tetragonal intermetallic Fe2NiAl4 (I4/mmm, tetragonal)
functional: r2SCAN
magnetic moment per atom: 0.0 μB per atom

Ni6B2As (Immm)
functional: r2SCAN
plasma energy: 3.33 eV
rms band velocity at the Fermi level: 2.84 ×10⁵ m/s
ρλ: 13.7 ×10⁻¹⁶ Ω m²
smallest intraband plasma frequency: 2.99 eV
maximum Drude plasma frequency: 3.63 eV
product of resistivity and electron mean free path along the most favourable axis: 11.6 ×10⁻¹⁶ Ω m²

Nb12IrSn3 (Pmmm)
functional: r2SCAN
ΔH_f: -0.3 eV atom⁻¹

orthorhombic MgRuO4 (magnesium ruthenium oxide) (Pnc2, orthorhombic)
functional: r2SCAN
highest spin moment in any atom-centred sphere: 0.84 μ_B
average spin splitting in the highest 1 eV of occupied states: 0.026 eV
mean spin-splitting energy over the first 1 eV of the unoccupied bands: 0.031 eV
maximum current spin polarization: 23 %
energy of the lowest competing magnetic order relative to the lowest altermagnetic order: 32 meV per magnetic atom

tetragonal Yb2Ru3RhSi4 (ytterbium ruthenium rhodium silicide) (P-4m2, tetragonal)
functional: r2SCAN
magnetic moment per atom: 0.1 μB per atom

hexagonal Na5AgAs2 (sodium silver arsenide) (P63/mmc, hexagonal)
functional: r2SCAN+rVV10 shifted to the HSE06 gap
calculated absorption edge offset above E_g: 0.60 eV
direct absorption edge (α = 10 μm⁻¹): 2.11 eV
direct-transition absorption coefficient α(589 nm): 9.9 per μm
ideal solar cell efficiency η (thickness L = 0.5 μm, direct absorption): 18.4 %

SrLaRh2Al4 (Amm2)
functional: r2SCAN
volume-specific absorption cross-section σ_abs/V of a small sphere in H₂O (400–700 nm): 21 μm²/μm³
volume-specific absorption cross-section σ_abs/V of a small sphere in H₂O (700–1350 nm): 6.8 μm²/μm³

tetragonal LiBaGaSb2 (lithium barium gallium antimonide) (I-4m2, tetragonal)
functional: r2SCAN+rVV10
m_h* (ab plane): 1.1 m_0
m_h* (∥ c): 0.047 m_0

orthorhombic intermetallic Sc6Mg5Al (Cmmm, orthorhombic)
functional: r2SCAN
ΔH_f: -0.1 eV atom⁻¹

tetragonal intermetallic Hf3ZrIr12 (P4/mmm, tetragonal)
functional: r2SCAN
average volume per atom: 15 A^3/atom

hexagonal intermetallic Sr2IrIn3 (P63/mmc, hexagonal)
functional: r2SCAN
ρλ along the worst axis: 32.3 ×10⁻¹⁶ Ω m²

half-Heusler ScPtBi
functional: r2SCAN
ε_2 at 3 eV excluding the intraband (Drude) term: 17
ε_2 at 5 eV excluding the intraband (Drude) term: 12

La2RhPtP2 (P-6m2)
functional: r2SCAN
ΔH_f: -1.5 eV atom⁻¹

hexagonal intermetallic Ti6NiAl2 (P-62m, hexagonal)
functional: r2SCAN
magnetic moment per atom: 0.0 μB per atom

triclinic C11H11N3O2S (P-1, triclinic)
functional: r2SCAN
electronic band gap at the r2SCAN level without SOC: 3.39 eV

hexagonal intermetallic NiIr (P-6m2, hexagonal), 193Ir nuclear gamma resonance (NGR) spectrum
functional: r2SCAN
Ir isomer shift relative to Ir metal: 0.62 mm/s

trigonal Tm2O2S (P-3m1, trigonal)
functional: r2SCAN
shear modulus G: 78.1 GPa
Young's modulus E: 197 GPa
lateral contraction ratio ν: 0.26
density ρ: 8.61 g cm⁻³
bulk modulus: 139 GPa
universal elastic anisotropy index: 0.13
expt.: density 8.59 g/cm³ (X-ray)

orthorhombic Rb2TlMoBr6 (rubidium thallium molybdenum bromide) (Pmmn, orthorhombic)
functional: r2SCAN+U+rVV10
occupied Mo 4d band centre relative to the VBM: -2.35 eV
number of electrons in occupied 4p states per Br atom: 5.5
occupied Br 4p band centre relative to the VBM: -1.60 eV

orthorhombic YCo2RhB2 (yttrium cobalt rhodium boride) (Cmmm, orthorhombic)
functional: r2SCAN
C11: 372 GPa
C12: 99.1 GPa
C13: 161 GPa
C22: 416 GPa
C23: 131 GPa
C33: 323 GPa

orthorhombic MgCoB4 (magnesium cobalt boride) (Pbam, orthorhombic)
functional: r2SCAN
DOS(E_F): 0.12 per eV per atom

trigonal Rb3Pb2NiF9 (rubidium lead nickel fluoride) (P-3m1, trigonal)
functional: r2SCAN+U
energy offset ΔE to the next same-spin valence band: 0.30 eV

orthorhombic ScRh2Si (scandium rhodium silicide) (Cmcm, orthorhombic)
functional: r2SCAN
Fermi-level DOS projected onto Sc 3d orbitals (per eV per Sc atom): 0.37
Fermi-level DOS projected onto Rh 4d orbitals (per eV per Rh atom): 0.41
Fermi-level DOS projected onto Si 3p orbitals (per eV per Si atom): 0.24

monoclinic intermetallic Sc2Zr3Co2 (C2/m, monoclinic)
functional: r2SCAN
K_0: 89 GPa

orthorhombic intermetallic MgNbZnIn (Pmmm, orthorhombic)
functional: r2SCAN
average volume per atom: 18 A^3/atom